Computed values

- polar orthorhombic (Pca21) Hf0.5Zr0.5O2, clamped to the polar phase's (011) plane at -2% biaxial strain, in its own lowest orientation, one quasi-random Hf16Zr16O64 cell: HSE06 on r2SCAN+rVV10 geometries (remark: not checked against measurements) calculated band gap 5.70 eV
- Mg at the coincidence interface of Mo(110) with N-terminated wurtzite AlN(000-1), one solute atom per 0.84 nm², matched at 6:5 surface cells, rotated by 19.5°, AlN strained by 1.4% and -0.6%: r2SCAN (remark: not checked against measurements; an idealized interface, with no sites tried inside the AlN; includes a transfer of charge that parted faces wouldn't have) free-surface segregation energy from a substitutional site in bulk Mo (negative if bound) (solute on the AlN fracture surface) -4.64 eV
- the reaction Sc(N(CH3)2)3(g) + SiH4(g) → ScSi(s) + CH3NCH2(g) + 2 HCN(g) + 7/2 H2(g) + 2 CH4(g): CCSD(T) with measured sublimation enthalpies and rev-vdW-DF2's formation energy of the solid reaction enthalpy at 298 K 1.69 eV
- a Ge vacancy near the interface of GeO2 on Ge(001), 5.1 Å into the Ge from interface 1, at a site bonded to 4 Ge: HSE06 (remark: one site in one model; one charge is only metastable; not converged with the cell's size; this method missed its lab check) vertical level above valence band of Ge (charge -2 to -3) 0.93 eV, relaxation energy after the vertical transition (charge -2 to -3) 0.14 eV, vertical level above valence band of Ge (charge -3 to -2) 0.69 eV, relaxation energy after the vertical transition (charge -3 to -2) 0.10 eV, mass-weighted displacement ΔQ between the charge states (-2/-3) 3.3 amu^½ Å
- Ti substituting for Ru at the Σ9 (221)[1-10] symmetric tilt grain boundary in CsCl-type RuAl, most compressed Ru substitutional site, solute coverage 1/0.80 nm⁻²: r2SCAN (remark: not checked against measurements) segregation energy from a substitutional site in bulk RuAl (negative if bound) -0.05 eV
- cubic indium oxide, interstitial Si atom (Si_i), +4 charge state, excluding phonon scattering by free carriers: HSE06 (partly with r2SCAN force constants) + T-matrix and Boltzmann transport (remark: the same calculation in r2SCAN missed its lab check on dopants that give free carriers; the defect's scattering is probably a little low) lattice thermal conductivity at 300 K (1e17 defects/cm³) 12.7 W/(m K), lattice thermal conductivity at 300 K (1e18 defects/cm³) 12.6 W/(m K), lattice thermal conductivity at 300 K (1e19 defects/cm³) 11.8 W/(m K), lattice thermal conductivity at 300 K (1e20 defects/cm³) 8.10 W/(m K)
- gas-phase protonolysis TS for Al(CH3)2Cl + HBr → Al(CH3)2Br + HCl, reaction path with 2S+1 = 1: ωB97X-D3(BJ) H-Cl distance (forming bond) 1.61 Å, H-Cl Mayer bond order (forming bond) 0.39
- bare rhodium (111) substrate, band of the antisymmetric C-H stretch of CH3 bonded to O (2 modes per cell) at the reacting site before the step OMe* + H* → MeOH (earlier: MeOH dissociates at a bond to H), A_cell = 1.0 nm²: PBEsol (remark: such values missed their lab check in r2SCAN+rVV10) harmonic wavenumber (intensity-weighted mean) 3025 cm-1
- H interstitial in amorphous Ga-Sn-O (Ga:Sn = 1:1), mean over sites, EF = E_CBM, vs. ½H2: DD-PBE0 (remark: a learned potential made the glass; not checked against measurements) formation energy (charge +1) -0.48 eV, formation energy (charge -1, counting only the hydride at -1) 0.77 eV
- a bilayer of ZrSSe (Se-Zr-S from the bottom) on ZrS2 midway between AbC AbC and AbC BcA stacking, sites lettered from the bottom, anions in capitals, strained to a common lattice: optB86b-vdW (remark: not checked against measurements) electrostatic potential step (vacuum above minus below) 43.0 mV
- InAl3As4 (space group P-43m, cubic), Cu at the Al position (Cu_Al), atomically ordered alloy, growth limit most favourable to defect formation, copper and aluminum chemical potentials of 0 and -1.24 eV, respectively, measured from the elements: r2SCAN with HSE06 band edges (remark: not checked against measurements) formation energy with Fermi level at valence band top (charge 0) 1.43 eV, formation energy with Fermi level at valence band top (charge -2) 3.14 eV
- amorphous Y2Si2O7, reaction Si-O + NH3 → Si-NH2 + H-O of one molecule with one Si-O bond, at one 1.65 Å bond picked for a low product, with the attacked Si bonded to 4 O, and the leaving O to 1 Si and 2 Y at angles of 92° and 122° to the bond: r2SCAN on r2SCAN+rVV10 geometries (remark: the same calculation in r2SCAN+rVV10 missed its lab check on reaction energies; a learned potential made the glass; other bonds change too; the search is unsure in glasses with a metal) reaction energy (from the free gas and the empty glass, negative if favourable) 0.30 eV
- fragmentation of adsorbed AlH(CH2CHCH2) into AlH and CH2CHCH2 adspecies on Al-terminated NiAl(100): harmonic transition-state theory on RPBE//rev-vdW-DF2 (remark: no saddle, as the path falls straight to the products) log10 of the forward rate constant in s⁻¹ (200 °C) 11.8, log10 of the forward rate constant in s⁻¹ (300 °C) 11.9, log10 of the forward rate constant in s⁻¹ (400 °C) 12.1, log10 of the backward rate constant in s⁻¹ (300 °C, per site at unit coverages) 3.1
- sinoite (disilicon dinitride oxide), Cr at the Si position (Cr_Si), charge -2, spin 2, about C1 symmetry, nucleus: Si with 1 O at 1.65 Å and 3 N at 1.65 to 1.76 Å, 3.03 Å from the atom with the most spin: r2SCAN on HSE06 geometries (remark: the isotropic part lacks core polarization) isotropic ²⁹Si hyperfine coupling a -6.24 MHz, axial ²⁹Si hyperfine coupling b (A∥ = a + 2b) -0.45 MHz
- gas-phase dissociative electron attachment e⁻ + TeMe(NEt2) → Te(NEt2) + CH3⁻: PBE0-D3(BJ)//ωB97X-D3(BJ) (remark: not checked against measurements) thermochemical threshold energy at 0 K 2.09 eV
- m-zirconia, Cd at the Zr position (Cd_Zr), charge -1, spin 1/2, about C1 symmetry, nucleus: Zr with 7 O at 1.99 to 2.32 Å, 4.71 Å from the atom with the most spin: r2SCAN on HSE06 geometries (remark: this charge is never the stable one; the isotropic part is numerically unsure by about 3 MHz; the isotropic part lacks core polarization; in a test radical the isotropic part was over 25% off the all-electron value) isotropic ⁹¹Zr hyperfine coupling a -9.34 MHz